Computed values

Task: estimate the ωB97X-D3(BJ) result for gaseous Si(vinyl)F (name: fluoro(vinyl)silicon).
Answer: Hirshfeld charge on the Si atom 0.30 e, Hirshfeld charge on the vinyl ligand -0.09 e and Hirshfeld charge on the F atom -0.21 e

Task: estimate the ωB97X-D3(BJ) result for gaseous SiH2(SMe)⁻ (singlet, anion of: dihydrido(methanethiolato)silicon).
Answer: Hirshfeld charge on the Si atom -0.31 e, Hirshfeld charge on each lone H on the central Si -0.15 e and Hirshfeld charge on the methanethiolato ligand -0.38 e

Task: estimate the ωB97X-D3(BJ) result for gaseous SiH3(NCO) (name: (isocyanato)silane).
Answer: Hirshfeld charge on the Si atom 0.41 e, Hirshfeld charge on each H atom -0.07 e and Hirshfeld charge on the isocyanato ligand -0.22 e

Task: estimate the ωB97X-D3(BJ) result for gaseous SiF3(NHMe)⁻ (doublet, anion of: trifluoro(methylamino)silane) (remark: the ion is at best metastable).
Answer: Hirshfeld charge on the Si atom 0.18 e, least positive Hirshfeld charge on one F atom -0.30 e, most positive Hirshfeld charge on one F atom -0.29 e, Hirshfeld charge on the methylamido ligand -0.27 e, Hirshfeld spin population on the Si atom 0.71 and lowest Hirshfeld spin population on one F atom 0.03

Q: What does ωB97X-D3(BJ) give for gaseous Si(OMe)2⁺ (doublet, cation of: dimethoxosilicon)?
A: The Hirshfeld charge on the Si atom is 0.81 e, the Hirshfeld charge on each methoxo ligand is 0.10 e, the Hirshfeld spin population on the Si atom is 0.71 and the Hirshfeld spin population on each methoxo ligand is 0.14.

Task: estimate the ωB97X-D3(BJ) result for gaseous SiCl2(AsH3) (name: (arsine)dichlorosilicon).
Answer: Hirshfeld charge on the Si atom 0.11 e, Hirshfeld charge on each Cl atom -0.20 e and Hirshfeld charge on the arsine ligand 0.29 e

Task: estimate the ωB97X-D3(BJ) result for gaseous Si(NiPr2)⁻ (triplet, anion of: (diisopropylamido)silicon) (remark: a ground state's spin is unsure; more diffuse functions might bind the anion more).
Answer: Hirshfeld charge on the Si atom -0.54 e, Hirshfeld charge on the diisopropylamido ligand -0.46 e, Hirshfeld spin population on the Si atom 1.61 and Hirshfeld spin population on the diisopropylamido ligand 0.39

Task: estimate the ωB97X-D3(BJ) result for gaseous SiCl2(NiPr2)⁺ (singlet, cation of: dichloro(diisopropylamido)silicon).
Answer: Hirshfeld charge on the Si atom 0.58 e, Hirshfeld charge on each Cl atom 0.07 e and Hirshfeld charge on the diisopropylamido ligand 0.29 e

Task: estimate the ωB97X-D3(BJ) result for gaseous SiMe2(NMe2)2 (name: bis(dimethylamino)dimethylsilane).
Answer: Hirshfeld charge on the Si atom 0.43 e, Hirshfeld charge on each methyl ligand -0.10 e and Hirshfeld charge on each dimethylamido ligand -0.12 e

Task: estimate the ωB97X-D3(BJ) result for gaseous Si(OEt)⁻ (triplet, anion of: ethoxosilicon).
Answer: Hirshfeld charge on the Si atom -0.59 e, Hirshfeld charge on the ethoxo ligand -0.41 e, Hirshfeld spin population on the Si atom 1.75 and Hirshfeld spin population on the ethoxo ligand 0.25

Q: What does ωB97X-D3(BJ) give for gaseous SiCl3(OAc)⁻ (doublet, anion of: (acetato)trichlorosilane)?
A: The Hirshfeld charge on the Si atom is 0.35 e, the least positive Hirshfeld charge on one Cl atom is -0.29 e, the most positive Hirshfeld charge on one Cl atom is -0.22 e, the Hirshfeld charge on the acetato ligand is -0.62 e, the Hirshfeld spin population on the Si atom is 0.04 and the lowest Hirshfeld spin population on one Cl atom is 0.00.

Task: estimate the ωB97X-D3(BJ) result for gaseous SiF2(NHtBu)⁺ (singlet, cation of: (tert-butylamido)difluorosilicon).
Answer: Hirshfeld charge on the Si atom 0.89 e, Hirshfeld charge on each F atom -0.10 e and Hirshfeld charge on the tert-butylamido ligand 0.30 e